harmonic transition-state theory on r2SCAN+rVV10//rev-vdW-DF2 gives (CH₃)₂NNH₂* dissociation to CH₃N(CH₂)NH₂* + H* on CH₂CHCH₂/Ru(0001) with 2.9 CH₂CHCH₂ species/nm² (1.02 nm² cell) (remark: the same calculation in rev-vdW-DF2 missed its lab check on clean surfaces' barriers; may be too fast, as any rise to the separated fragments isn't counted) a 200 °C forward rate constant, log10(k/s⁻¹) of 8.7, a 300 °C forward rate constant, log10(k/s⁻¹) of 9.4 and a 400 °C forward rate constant, log10(k/s⁻¹) of 9.9.
LAK with a full core hole on r2SCAN geometries gives an O atom (of a hydroxyl; neighbours Zn at 1.96 Å (which has 4 O), In at 2.18 Å (6 O); H at 0.979 Å; 0.98 Å from the defect) at interstitial H (charge +1; as a hydroxyl; nearest metals Zn at 2.4 Å, Zn at 2.5 Å, In at 2.6 Å, Zn at 2.6 Å and Zn at 3.0 Å) in amorphous In-Zn oxide (In:Zn = 2:1) (1 eV broadening, energy scale calibrated to ZnO's measured peak) (remark: not checked against measurements; a learned potential made the glass) an O K-edge absorption cross section at the 1st of 2 peaks of 1.22 Mb and an O K-edge XAS intensity at the top of peak 2 of 2 (as a cross section) of 1.10 Mb.
HSE06-D3(BJ)//r2SCAN+rVV10 with a ωB97M-V cluster correction gives the etch step (*Si)(*SiH)2Si• + IF5(g) → (*Si)(*SiH)2SiF + IF4(g) (the dangling bond taking F from IF5) on H-terminated Si(110) (one H per surface Si atom) (1.25 nm² cell) (remark: r2SCAN+rVV10 missed its lab check on barriers; semilocal DFT tends to lower or remove radicals' barriers) an activation energy from the adsorbed state of 0.45 eV and a relative TS energy (separated reactants = 0) of 0.07 eV.
HSE06 ΔSCF on r2SCAN geometries predicts that the calcium–vacancy complex (Ca_Hf–V_O) in monoclinic HfO₂ (charge -2, on the O site with 3 Hf at 2.04 to 2.14 Å, atom: O with 2 Hf at 1.96 to 2.05 Å and 1 Ca at 2.20 Å, 2.2 Å from the defect) (remark: such values missed their lab check) has an oxygen 1s core-electron binding energy minus its value at the same site in the defect-free lattice of -1.10 eV and an O 1s core-level binding energy shift relative to the average over O sites in the perfect crystal of -1.36 eV.
r2SCAN+rVV10 predicts that Nb_3/α-cristobalite SiO₂(101), F coverage 4.9 per nm² (remark: this method missed its lab check; reactions weren't searched for, so a lower one may exist) has an energy difference E(surface bonds broken) − E(lowest intact form) of -2.16 eV.
rev-vdW-DF2//r2SCAN+rVV10 gives the etch step (*Ge)2(*GeH)Ge(OH) + H2O(g) + NH3(g) → (*Ge)(*GeH)Ge(OH)2 + *GeH + NH3(g) (H2O breaking the Ge-Ge back bond, with NH3 as the proton's relay) on Ge(100)(2×1) with two H atoms per dimer (one on each Ge) (1.28 nm² cell) (remark: not checked against measurements) a pre-reaction coadsorption energy of the two molecules (negative values indicate binding) of -1.02 eV, an energy of reaction for infinitely separated reactants and products of 0.43 eV, a reaction energy from separated reactants to adsorbed products of 0.06 eV and an E_des of the gaseous product of 0.37 eV.
r2SCAN with semicore states gives a Zn atom (bonded to 4 O at 1.90 to 2.17 Å) in a-In–Ga–Zn–O with cation ratio In:Ga:Zn = 1:2:1 (defect-free, quenched sample 7) (remark: such values missed their lab check; a learned potential made the glass) a ⁶⁷Zn quadrupole coupling constant (C_Q) of 27.3 MHz.
HSE06 gives a palladium-on-tin substitution in rutile SnO₂ (charge +1, spin 1/2, about C2v symmetry, nucleus: Sn with 6 O at 2.06 to 2.07 Å, 3.71 Å from the atom with the most spin, mean of 2 alike) (remark: the isotropic part lacks core polarization) a ¹¹⁹Sn isotropic hyperfine parameter of 3.86 MHz and an axial component b of the tin-119 hyperfine tensor (A∥ = A_iso + 2b) of -0.49 MHz.
HSE06 ΔSCF predicts that a Ga atom (bonded to 4 O at 1.78 to 2.08 Å; 4.5 Å from the defect's centre; 1.2 Å into the β-Ga2O3 from the interface) at interstitial H (charge +1; 0.3 Å into the β-Ga2O3 from the interface) in a stack of amorphous SiO₂ layer on beta-Ga₂O₃(2̄01) (remark: atoms' shifts narrowly missed their lab check; one small model of the interface; a lower structure may be missing) has a Ga 2p binding-energy shift (ΔE_B) with respect to the average line in the β-Ga₂O₃ without the defect of 0.83 eV.
r2SCAN+rVV10 gives a tetragonal P4mm PbTiO₃(001) slab between two VN(001) contacts held at the same potential (16 cation planes thick, ending in TiO2 below and PbO above, rock-salt VN strained to fit the film, abrupt single-domain model, polarized away from the top interface, planes counted from the interface that the polarization points away from) (remark: not checked against measurements; the electrode is strained by up to 5.3%) a mean QTAIM charge of the cations in cation plane 7 of 1.42 e, a mean QTAIM charge of the cations in cation plane 8 of 2.28 e, a mean QTAIM charge of the cations in cation plane 9 of 1.42 e, a mean QTAIM charge of the cations in cation plane 10 of 2.28 e, a mean QTAIM charge of the cations in cation plane 11 of 1.43 e and a mean QTAIM charge of the cations in cation plane 12 of 2.27 e.
LAK on r2SCAN geometries predicts that Br-doped ZnSe (F-43m, 3.4×10²⁰ cm⁻³, 1.56% of Se sites substituted) (periodic array of neutral dopants, at the undoped r2SCAN lattice, no spin-orbit coupling) (remark: the same calculation in HSE06 missed its lab check) has a calculated bandgap shift of the undoped host with the same number of added electrons and a uniform compensating background of -0.003 eV, an optical band gap widening (undoped host, same electron concentration, jellium background) of 0.874 eV, an electron optical mass in the jellium-doped pure host at equal carrier density of 0.312 m_0 and an unscreened ħω_p (undoped host, same electron count, jellium background) of 1.23 eV.
HSE06 ΔSCF on r2SCAN+rVV10 geometries predicts that a surface O atom (bonded to H and Ti, and to Hf of the adsorbate; 0.5 Å above the adsorbate-free surface's top heavy atom) beside intact adsorbed HfI4 on hydroxylated anatase TiO2(001), with 4.7 terminal OH per nm² (coverage 0.78 per nm²) (remark: its lab check passed, but had no case like this; the real surface's full reconstruction is left out) has a BE(O 1s) relative to E_vac of the surface prior to adsorption (single-line experimental calibration) of 537.63 eV and a ΔE_B(O 1s) relative to the substrate line of 1.87 eV.
HSE06 predicts that interstitial H near the interface of amorphous Al2O3 on ZnO(11-20) (2.7 Å into the amorphous Al2O3 from interface 1, bonded to 1 O at charge +1, bonded to 2 Al at charge -1, Fermi level at the VBM of ZnO, against H2 molecules) (remark: one site in one model; not converged with the cell's size; not checked against measurements) has an E_f (q = +1) of -3.74 eV and an E_f (q = 0) of 2.55 eV.
HISS gives P on N's site next to interstitial Ga in wurtzite GaN (P63mc) (net spin 1 μB at charge +2 and 0 μB at charge +1) (remark: one charge is never the lowest (negative U); such barriers missed their lab check, and real ones can be far lower) a classical e⁻ capture barrier (CCD curve crossing, q_initial = +2) of 0.36 eV, a ΔE_b for e⁻ capture (Marcus), initial charge state +2 of 0.22 eV, a classical hole trapping barrier from configuration-coordinate potential energy curves, defect charge +1 before capture of 0.55 eV and a Marcus barrier for hole capture in charge state +1 of 0.42 eV.
r2SCAN+rVV10 gives the ligand transfer O* + COF2 → O-COF* + F*, which hands F to a top Zr atom (originally bonded to 6 O) on unmodified (1̄11) face of monoclinic-phase ZrO₂ (1.33 nm² cell) (remark: the saddle covers only a later part of the step) a F-Zr separation at the saddle point (bond formed in the reaction) of 3.47 Å, a C-O separation at the saddle point (bond formed in the reaction) of 1.34 Å, a r(C-F) at the TS, bond broken of 1.54 Å and a lower bound on the imaginary-mode wavenumber of the transition state of 104 cm^-1.
HSE06 gives the lithium–tin complex (Li_Ga–Sn_Ga) in monoclinic Ga₂O₃ (in its lowest form at each charge) (remark: the supercell may bias an open shell's anisotropy; not checked against measurements) a change in defect formation energy at -1.5% volumetric strain under hydrostatic deformation, charge state +1, Fermi level at the VBM of 148 meV, a change in defect formation energy at +1.5% volumetric strain under hydrostatic deformation, charge state +1, Fermi level at the VBM of -153 meV, a formation energy at -2% (001) biaxial strain relative to the unstrained crystal, charge state +1, Fermi level at the valence band maximum of 321 meV, a formation energy at +2% (001) biaxial strain relative to the unstrained crystal, charge state +1, Fermi level at the valence band maximum of -326 meV, a change in defect formation energy at -1% strain under uniaxial stress along [100], charge state +1, Fermi level at the VBM of 85 meV and a change in defect formation energy at +1% strain under uniaxial stress along [100], charge state +1, Fermi level at the VBM of -88 meV.